{"compound": "InSbS", "space_group": "Cm, no. 8", "system": "(010) facet, InSbS termination above InSbS", "method": "r2SCAN+rVV10", "outward displacement of the outermost In atoms relative to the slab centre [angstrom]": -0.41, "outward displacement of the outermost S atoms relative to the slab centre [angstrom]": -0.04}
{"compound": "BaMnB2O5", "space_group": "P21/c", "system": "(100) surface, ending in O over Ba", "method": "r2SCAN+U", "outward displacement of the outermost O atoms relative to the slab centre [angstrom]": -0.27}
{"compound": "CsSCN", "space_group": "Pnma, no. 62", "system": "(001) facet, S termination above Cs", "method": "r2SCAN+rVV10", "outward displacement of the outermost S atoms relative to the slab centre [angstrom]": -0.05}
{"compound": "In₄GeSb₂Te", "space_group": "I4̄2m, no. 121", "system": "(101) facet, a half layer of Te termination above In", "method": "r2SCAN+rVV10", "outward displacement of the outermost Te atoms relative to the slab centre [angstrom]": -0.08}
{"compound": "jeppeite (Ti₆K₂O₁₃)", "space_group": "C2/m, no. 12", "system": "(201̄) facet, K (out of KO) termination above O, O (out of KO) and Ti", "method": "r2SCAN", "outward displacement of the outermost K atoms relative to the slab centre [angstrom]": -0.14}
{"compound": "RuMnO₄", "space_group": "I4₁md, no. 109", "system": "(110) facet, 2 O termination above MnRu", "method": "r2SCAN", "outward displacement of the outermost O atoms relative to the slab centre [angstrom]": 0.13}
{"compound": "Sr2SnGe", "space_group": "P21/m", "system": "(001) surface, ending in Sr over Ge", "method": "r2SCAN", "outward displacement of the outermost Sr atoms relative to the slab centre [angstrom]": -0.13}
{"compound": "PdAg₂F₄", "space_group": "I4/mmm, no. 139", "system": "(101) facet, AgF₂ termination above Pd", "method": "r2SCAN", "outward displacement of the outermost F atoms relative to the slab centre [angstrom]": 0.01, "outward displacement of the outermost Ag atoms relative to the slab centre [angstrom]": -0.16}